When the reaction O-H* + Mo(C6H6)2 → O-Mo(C6H6)(C6H6·H)* on amorphous SiO2 with 4.1 OH per nm² (1.45 nm² cell) is calculated with ωB97M-V//r²SCAN+rVV10 (remark: r2SCAN+rVV10 missed its lab check on barriers; a lower path may exist; a structure isn't fully relaxed; one patch of a glass that a learned potential made; the slab has a lower form), the transition-state energy (relative to the separated reactants) is 0.07 eV.